Compound & Functional & E − E_initial [eV] \\
\hline
Si: the Si(001) surface with 2 O and 4 H added, and 2 Si removed, structure 54592c & r2SCAN & -0.68 \\
HfO2: polar orthorhombic HfO2 with 1 Sr and 2 H added, and 1 Hf and 1 O removed, in charge state +1, structure bf0c77 & PBEsol & -1.26 \\